Simulation summary

r2SCAN predicts that BiRuTcO6 [P-31c, No. 163] has a volume of 12.9 Å³/atom. derived from DFT (r²SCAN) gives K2Ag4CdF16 [P422, No. 89] a band gap of the r2SCAN run from which G0W0 starts of 2.10 eV. r2SCAN predicts that Pb2RuO4 [P42/mbc] has a volume of 16.6 Å³/atom. r2SCAN predicts that PtSi3 [P4/mbm, No. 127] has a density of 7.49 g/cm³, an energy above competing phases of 195 meV/atom, a cohesive energy of 5.07 eV/atom and a states at Fermi level of 0.18 per eV per atom. r²SCAN+U predicts that CrMo2O6 [P42/mnm, No. 136] has a calculated band gap of 0.23 eV. r2SCAN predicts that Cu2PtSi [P21/m, No. 11] has a volume of 13.1 Å³/atom. r2SCAN gives Hf2GaN [P63/mmc, No. 194] a density of 11.90 g/cm³, a cohesive energy of 6.30 eV/atom and a states at Fermi level of 0.287 per eV per atom. r2SCAN predicts that Zr4W3Os9 [Pm-3m, No. 221] has a largest atomic moment of 0.77 μB, a magnetisation of 0.00 T, a size of the spin polarisation at Fermi level of 0.00 % and a lead of parallel spins over the best other order of -14 meV per magnetic atom.